First-principles data

chalcopyrite zinc germanium nitride | PET-MAD-S 1.6 (machine-learned potential) | ΔHf -0.37 eV per atom
rhombohedral PbCaAgLiBr6 (space group #146) | DFT-PBEsol | ΔHf -1.36 eV per atom
trigonal ordered Ta1.5Nb0.5HfC3 (space group #156) | TPSS | ΔHf -0.86 eV per atom
orthorhombic ordered BaCdZn0.5Hg0.5Au2 (space group #21) | DFT (r2SCAN) | ΔHf -0.55 eV per atom
hexagonal Sn2GaLa2Ge (space group #187) | PET-OMat-S (machine-learned potential) | ΔHf -0.61 eV per atom
Ru2Ge (space group Immm) | DFT-PBEsol | ΔHf 0.05 eV per atom
cubic PdZrBa2O6 (space group #225) | DFT (r2SCAN) | ΔHf -2.67 eV per atom
orthorhombic ordered Hf0.5Ti0.5Si (space group #31) | LAK (remark: doubtful: it includes the strain energy of another functional's geometry) | ΔHf -0.73 eV per atom
monoclinic ordered AlP0.25As0.75 (space group #6) | PET-OMAD-S (machine-learned potential) | ΔHf -0.46 eV per atom
tetragonal PdNb2Zr2 (space group #139) | rev-vdW-DF2 (remark: doubtful: it includes the strain energy of another functional's geometry) | ΔHf -0.32 eV per atom
trigonal Cu9Au2Al (space group #164) | hybrid DFT (HSE06) | ΔHf -0.09 eV per atom
RuRhGa2 (space group P4/mmm) | BEEF-vdW | ΔHf -0.52 eV per atom
rhombohedral ordered In0.75Ga0.25Sb0.25As0.75 (space group #160) | MS1 | ΔHf -0.23 eV per atom
orthorhombic Li4WTa5 (space group #65) | DFT (r2SCAN) | ΔHf 0.37 eV per atom
tetragonal YAl5 (space group #123) | optB88-vdW (remark: doubtful: it includes the strain energy of another functional's geometry) | ΔHf -0.17 eV per atom
Sn3HgS4 (space group Cmmm) | hybrid DFT (HSE06) | ΔHf -0.26 eV per atom
Ta2HfW5 (space group Pmm2) | r2SCAN+SOC | ΔHf 0.14 eV per atom
CdAlPSe (space group R3m) | DFT (r2SCAN) | ΔHf -0.69 eV per atom
orthorhombic Al2GaAs3 (space group #21) | DFT (r2SCAN) | ΔHf -0.57 eV per atom
Ta3Si4 (space group I4/mmm) | r2SCAN+rVV10+SOC | ΔHf -0.36 eV per atom
monoclinic PbIn2HgBr4 (space group #12) | DFT (r2SCAN) | ΔHf -0.86 eV per atom
trigonal RuMo2 (space group #164) | AM05 (remark: doubtful: it includes the strain energy of another functional's geometry) | ΔHf 0.20 eV per atom
NbTi3C4 (space group Pmmm) | DFT (LDA) (remark: doubtful: it includes the strain energy of another functional's geometry) | ΔHf -0.93 eV per atom
GePbCSn (space group P-4m2) | MACE-MPA-0 (machine-learned potential) | ΔHf 0.69 eV per atom
KLaTl2I6 (space group R3) | DFT (r2SCAN) | ΔHf -1.48 eV per atom
triclinic AlGaCdSeS2Te (space group #1) | hybrid DFT (HSE06) | ΔHf -0.80 eV per atom
monoclinic Ru5Ge (space group #10) | DFT (r2SCAN) | ΔHf 0.09 eV per atom
cubic ordered In0.75Ga0.25N (space group #215) | hybrid DFT (HSE06) | ΔHf -0.04 eV per atom
tetragonal ordered CdS0.2Se0.4Te0.4 (space group #107) | vdW-DF-C09 | ΔHf -0.41 eV per atom
cubic PbIrNb (space group #216) | DFT (LDA) | ΔHf -0.09 eV per atom
TaAu2 (space group I4/mmm) | RPA@r2SCAN | ΔHf 0.03 eV per atom
YGaP2 (space group P-4m2) | DFT (r2SCAN) | ΔHf -0.73 eV per atom